C dangling bond (backed by three Si, a C adatom over a second-layer C) with added OH near the interface of SiO2 on the polar faces of 4H-SiC, a-SiO2, 0.4 Å from interface 1 with the Si-terminated (0001) face of 4H-SiC by DFT-r2SCAN (remark: one site in one model; its depth differs with its charge; this method missed its lab check) → relaxed O-H bond length, charge 0 0.969 Å, harmonic wavenumber of the O-H stretching vibration for charge state 0 3649 cm⁻¹, anharmonic oxygen-hydrogen stretching wavenumber, charge 0 3436 cm⁻¹, harmonic O-D bond-stretching wavenumber, charge state q = 0 2656 cm⁻¹, ν_anh(O-D), charge 0 2544 cm⁻¹
4H-SiC, pair made of a substitutional O impurity at the C site and a substitutional Mg impurity at the Si site, 4H polytype, charge -1, spin 1/2, on the hexagonal site of C and the quasi-cubic site of Si, about Cs symmetry, nucleus: Si with 4 C at 1.88 to 1.90 Å, 2.72 Å from the atom with the most spin, mean of 2 alike by PBEsol on HSE06 geometries (remark: the isotropic part lacks core polarization) → ²⁹Si Fermi contact term -34.5 MHz, anisotropic part b of the silicon-29 hyperfine interaction (where A∥ = a + 2b) -1.30 MHz
a single Ge adatom on bare GaAs(110) by HSE06//r2SCAN+rVV10 (remark: the same calculation in r2SCAN+rVV10 missed its lab check on barriers) → activation energy for adatom hopping along the easiest direction 0.442 eV, hopping barrier in the direction with the second-lowest diffusion barrier 0.987 eV
monoclinic ZrO2, pair made of a substitutional La impurity at the Zr site and a substitutional C impurity at the O site, lowest-energy configuration for each charge state by DFT-HSE06 (remark: not checked against measurements) → Ω_rel for q = -1 with EF at the valence-band maximum 17.2 Å³, V_rel (q = -1, EF = CBM) 17.8 Å³, rate of change of the formation energy with equibiaxial tensile strain in (001), charge -1, Fermi level at the top of the valence band -284 meV/%, formation energy change per unit tensile strain under [100] uniaxial stress, q = -1, EF at the valence band maximum -69 meV/%
α-cristobalite SiO2(101) with 4.9 single silanols per nm², surface O atom (bonded to Si, and to Cu of the adsorbate; 0.3 Å below the adsorbate-free surface's top heavy atom) beside the adsorbed product of the step O-Cu(hfac)* + N2H4 → O-Cu(NHNH2)* + Hhfac (earlier: Cu(hfac)2 binds at O-H and loses hfac as Hhfac), coverage 0.61 per nm² by r2SCAN ΔSCF on r2SCAN+rVV10 geometries (remark: its lab check passed, but had no case like this; the product may have lower forms) → O 1s binding energy (referenced to the vacuum level of the adsorbate-free surface, calibrated to one measured line) 536.51 eV, O 1s chemical shift referenced to the substrate's own O 1s line -1.46 eV, O 1s BE shift from the substrate line (initial-state part only) -0.81 eV, relaxation contribution to the O 1s chemical shift with respect to the substrate peak -0.65 eV
clean Si0.25Ge0.75(001)-2×1, band of the Si-Si stretch of SiH2 bonded to C and Si (mixed with the motion of the slab's own bonds; one mode per cell) at the reacting site after the step SiH3CH3(g) → SiH2CH3* + H* (at the two atoms of one dimer (bare Si and bare Si)), 2.5 nm² surface cell by r2SCAN+rVV10 (remark: the product may have lower forms) → average interatomic distance in the bonds that stretch 2.338 Å, axial component of the bond's Cartesian interatomic force constant 9.0 eV/Å², fraction of the band's vibrational character from the assigned motion 61 %
single Na adatom on Si(100)-(2×1):H (1 H per Si dimer atom) by DFT-PBEsol (remark: the same calculation in r2SCAN+rVV10 missed its lab check on metal adatoms) → adsorption energy relative to the free atom (negative = bound) -1.176 eV
Co at the Σ17 (410) symmetric tilt grain boundary about [001] in fcc Cu, sitting substitutionally on Cu positions, solute excess counted as 3.79 solute atoms per nm² by DFT (LDA) → m_Co, magnetic moment of the Co solute 1.55 Bohr magnetons
RuAl [Pm-3m, #221], Be diffusing by the vacancy mechanism, on the Al sublattice, in a pair with one Al vacancy by RPBE on r2SCAN geometries (remark: the same calculation in r2SCAN missed its lab check; an upper bound; the vacancy wasn't relaxed in its final electronic state) → Ea for diffusion at constant cv 2.75 eV
amorphous In-Zn mixed oxide with a molar In-to-Zn ratio of 2:1, O atom (bonded to 2 In and 1 Zn; to 3 In and 1 Zn without the defect; 1.90 Å from the defect) at an O vacancy holding one H (charge +1; as H on metal; the missing O was bonded to 3 In and 1 Zn; nearest metals In at 2.3 Å, In at 2.4 Å, In at 2.4 Å, Zn at 2.7 Å and In at 2.9 Å) by LAK on r2SCAN geometries (remark: such values missed their lab check; a learned potential made the glass; the structure isn't a minimum in HSE06; includes a lasting rearrangement of the glass) → ¹⁷O quadrupolar coupling constant C_Q 5.05 MHz
RuSi [Pm-3m, #221], I interstitial defect, most stable configuration, I on the site of a displaced Si atom, 8 Ru and 7 Si neighboring I, host Si left off lattice positions, I from HI with H2 evolution by RPBE on rescaled r2SCAN geometries (remark: not checked against measurements; the small cell strains the interstitial, raising its energy) → dissolution energy neglecting zero-point vibrations 11.60 eV, energy of dissolution (r2SCAN ZPVE included) 11.63 eV
aqueous cleavage of the Si-C bond of Si(OH)-CH2 at a corner of the cage Si4(CH2)6, whose other corners bear H (a cluster model of SiC) by acid hydrolysis with H3O⁺, reactants plus 3 explicit H2O, etchant conc. 1 M, dissociative mechanism by ωB97M-V/C-PCM//B3LYP-D4 (remark: this method missed its lab check; no saddle was found, so a constrained structure stands in for it; probably too high, as the hydronium must stay beside the bond) → G_rel(TS2) at 25 °C (Si–O bond making, isolated reactants = 0) 79.4 kJ/mol
alpha-Al2O3, pair made of a H interstitial defect and a substitutional Hf impurity at the Al site, charge +1, spin 1/2, about C1 symmetry, nucleus: Al with 6 O at 1.89 to 1.93 Å and 1 H at 1.93 Å, 1.93 Å from the atom with the most spin by DD-PBE0 on HSE06 geometries (remark: this charge is never the stable one; the isotropic part lacks core polarization) → isotropic hyperfine parameter a for ²⁷Al -19.2 MHz, ²⁷Al anisotropic hyperfine constant b (A∥ = a + 2b) 0.79 MHz
MgAl2O4 in non-crystalline form, reaction Al-O + HF → Al-F + H-O of one molecule with one Al-O bond, in the product, for one typical 1.74 Å Al–O bond, with the attacked Al bonded to 4 O and the leaving O to 2 Al and 1 Mg at 94° and 122° to the bond by r2SCAN+rVV10 (remark: a learned potential made the glass; other bonds change too; the molecule falls apart with no barrier; the attacked bond doesn't fully break) → distance between the attacked Al and the leaving O 1.79 Å, Al–F distance (attacked atom to the molecule's F) 1.98 Å, separation of the migrating hydrogen from the molecule-derived fluorine 2.41 Å, separation between the departing oxygen and the hydrogen being transferred 0.97 Å
fluorine-terminated m-HfO2(001) with a bridging F density of 7.6 nm⁻², surface Hf atom (bonded to 4 O, 2 F and H, and to B of the adsorbate; 1.0 Å below the adsorbate-free surface's top heavy atom) beside reacted B2H6 (rearranged), adsorbate coverage of 0.95 per nm² by HSE06 ΔSCF on r2SCAN+rVV10 geometries (remark: its lab check passed, but had no case like this; one of several forms of this termination; the surface is metastable, as it has a lower form; other products may be lower; less sure for a transition metal in a compound) → Hf 4f7/2 chemical shift referenced to the substrate's own Hf 4f7/2 line 0.54 eV
one Ta adatom on the Ir(111) surface biaxially compressed by 1.5% by transition-state theory on r2SCAN+rVV10 (remark: not checked against measurements) → single-path hopping rate in the most favorable direction at 25 °C 1500 s⁻¹, single-path hopping rate in the most favorable direction at 100 °C 110000 s⁻¹, single-path hopping rate in the most favorable direction at 250 °C 1.4e+07 s⁻¹, single-path hopping rate in the most favorable direction at 400 °C 2.1e+08 s⁻¹
SiCl4 adsorbed on Ni/Si-terminated NiSi(111) precovered with 1.3 iPr-amd per nm², 1.54 nm² cell, iPr-amd: N,N'-diisopropylacetamidinate by r2SCAN+rVV10//rev-vdW-DF2 (remark: the same calculation in rev-vdW-DF2 missed its lab check on clean surfaces) → E_ads (negative if bound) -0.47 eV
Al diffusion along the Σ5 (001) twist grain boundary in bcc Mo by DFT-r2SCAN (remark: this method missed its lab check) → Q = E_f + Em along [310] (E_f = 0 if no defect must form) 2.55 eV, Q = E_f + Em along [-130] (E_f = 0 if no defect must form) 2.55 eV, change in diffusion activation energy from bulk to boundary (direction of lowest activation energy) -1.90 eV, minimum Qgb plus segregation energy, relative to lattice diffusion -2.18 eV
β-Si3N4(0001) with NH2 and NH coverages of 6.0 and 6.0 nm⁻², band of the Hf-N stretch of NH2 bonded to Hf and N (mixed with the symmetric Hf-N stretch of NH2 bonded to Hf and Si; one mode per cell) at the reacting site after the step N-HfCl3* + N2H4 → N-HfCl2(NHNH2)* + HCl (earlier: HfCl4 binds at N-H and loses Cl as HCl), 1.5 nm² surface cell by r2SCAN+rVV10 (remark: the product may have lower forms; less sure, as it couples to atoms that were held) → fraction of the band's vibrational character from the assigned motion 50 %
a shorted capacitor of polar (Pca21) Hf0.5Zr0.5O2 (001) between O-ended IrO2(100) electrodes, 8 cation planes thick, ordered alloy, rutile IrO2 strained to fit the film, abrupt single-domain model, polarization counted from cubic fluorite, with 1/2 O removed and 1/2 F added for each outermost cation at its top interface, polarized toward the top interface by TASK on r2SCAN+rVV10 geometries (remark: the same calculation in HSE06 missed its lab check; an electrode reconstructed; the film became distorted at an interface) → Φn (P pointing away from the interface) 4.28 eV, electron barrier height for polarization directed toward the interface 2.37 eV, hole SBH at the interface on the tail side of the polarization vector 1.06 eV, p-type Schottky barrier with polarisation pointing towards the interface 2.97 eV
cubic Y2O3 [Ia-3], Cu on Y's site, on the Y site with 6 O neighbours at a mean 2.28 Å, net spin 1 μB at charge +1 and 2 μB at charge 0, in a metastable form at charge 0 by DFT-HSE06 (remark: the host also self-traps holes; such energies were too low in their lab check) → vertical optical ionization energy, hole to the valence band, initial charge state +1 2.34 eV
GeS2 in non-crystalline form, one Xe atom, at the top of the barrier in one periodic cell's bottleneck, closest contact 3.35 Å between Xe of the gas and S of the glass, opening centred 2.1 Å from the nearest atom of the undisturbed structure by r2SCAN+rVV10 (remark: a learned potential made the glass; bonds of the glass change; the top is approximate, as no saddle converged) → net charge on the Xe atom by Bader partitioning 0.02 e, greatest distance moved by any atom of the glass 1.43 Å, strain energy stored in the glass 0.73 eV, strain energy still stored in the matrix after removal of the gas species 0.05 eV
amorphous In-Zn mixed oxide with a molar In-to-Zn ratio of 1:1, In atom (bonded to 4 O; 3.74 Å from the defect) at an O vacancy (charge 0; the missing O was bonded to 3 In and 1 Zn; nearest metals Zn at 1.6 Å, In at 2.0 Å, In at 2.0 Å, In at 2.9 Å and In at 3.1 Å) by LAK on r2SCAN geometries (remark: such values missed their lab check, which had only other elements; a learned potential made the glass) → ¹¹⁵In NMR quadrupolar coupling parameter C_Q 245 MHz
gas-phase dissociative electron attachment e⁻ + Pt(CO)3(CNMe) → Pt(CO)2(CNMe)⁻ + CO, CNMe: methyl isocyanide by B2GP-PLYP-D3(BJ)//ωB97X-D3(BJ) (remark: not checked against measurements) → thermodynamic threshold energy at 0 K -0.09 eV
CH3NH* → CH3* + NH* on aluminum-terminated D0₂₃-phase ZrAl3(110) by rev-vdW-DF2 (remark: this method missed its lab check) → transition-state energy relative to the adsorbed reactant 2.11 eV
amorphous Ga-Zn mixed oxide with a molar Ga-to-Zn ratio of 2:1, Ga atom (neighbours O at 1.81, 1.83 and 1.96 Å; H at 1.68 Å; nearest metal Ga at 2.85 Å; 1.68 Å from the defect) at an O vacancy holding two H (charge +2; as one H on metal and a hydroxyl; the missing O was bonded to 2 Ga and 1 Zn; nearest metals Ga at 1.8 Å, Ga at 1.9 Å, Zn at 3.2 Å, Ga at 3.4 Å and Ga at 3.5 Å) by LAK ΔSCF on r2SCAN geometries (remark: not checked against measurements; a learned potential made the glass; without the cell's charged background, about 0.2 eV higher per unit of positive charge) → Ga 2p chemical shift in binding energy, referenced to the average of all Ga sites in the defect-free film 0.55 eV
uncovered (100) face of Si0.5Ge0.5, reconstructed into asymmetric dimers with primitive (2×2) periodicity, O atom (bonded to H and C) of intact adsorbed HCOOH, adsorbate coverage of 0.82 per nm² by r2SCAN+rVV10 (remark: one random arrangement of the alloy) → O–H bond length 1.05 Å, O–C bond length 1.28 Å, height above the topmost non-hydrogen atom of the adsorbate-free surface 2.5 Å
reaction Ir(cyclo[CCHCHCHCH])(CO)2* → Ir(CO)2* + cyclo[CCHCHCHCH]* on Si-terminated IrSi(011) (axes b < a < c) by harmonic transition-state theory on rev-vdW-DF2 (remark: this method missed its lab check on barriers; an adsorbate's ring lies on the surface, and has nearly left its metal) → base-10 logarithm of the forward reaction rate constant in s⁻¹ at 200 °C 5.3, base-10 logarithm of the forward reaction rate constant in s⁻¹ at 300 °C 6.8, base-10 logarithm of the forward reaction rate constant in s⁻¹ at 400 °C 7.9
gaseous BCl2(NiPr2), name: dichloro(diisopropylamino)borane by r2SCAN-D4//ωB97X-D3(BJ) (remark: not checked against measurements) → adiabatic IP 8.24 eV
amorphous Ga-Zn mixed oxide with a molar Ga-to-Zn ratio of 1:5, Ga atom (bonded to 4 O; 3.13 Å from the defect) at an O vacancy (charge +2; the missing O was bonded to 1 Ga and 2 Zn; nearest metals Zn at 2.2 Å, Zn at 2.3 Å, Ga at 2.7 Å, Ga at 3.1 Å and Zn at 3.3 Å) by HSE06 on r2SCAN geometries (remark: such values missed their lab check; a learned potential made the glass; includes a lasting rearrangement of the glass) → ⁷¹Ga NMR quadrupolar coupling parameter C_Q -10.6 MHz
fluorinated β-Ga2O3 (010) surface with an F coverage of 11.6 nm⁻², ligand transfer F* + SiCl2(CH3)2 → Cl* + SiFCl(CH3)2, which hands Cl to a top Ga atom (originally bonded to 3 F and 2 O), 1.37 nm² supercell by RPBE//r2SCAN+rVV10 (remark: not checked against measurements; the surface is metastable, as it has a lower form) → energy of the deepest well located, relative to the separated reactants -0.49 eV
gaseous TiH(iPr)3, name: hydridotriisopropyltitanium by binary-encounter-Bethe (BEB) theory on Hartree-Fock orbitals with an ωB97M-V threshold (remark: not checked against measurements) → Maxwell-averaged electron ionisation rate coefficient ⟨σv⟩ at Te = 2 eV 7.5e-16 m³/s, Maxwell-averaged electron ionisation rate coefficient ⟨σv⟩ at Te = 3 eV 5.7e-15 m³/s, Maxwell-averaged electron ionisation rate coefficient ⟨σv⟩ at Te = 5 eV 3.6e-14 m³/s, Maxwell-averaged electron ionisation rate coefficient ⟨σv⟩ at Te = 10 eV 1.9e-13 m³/s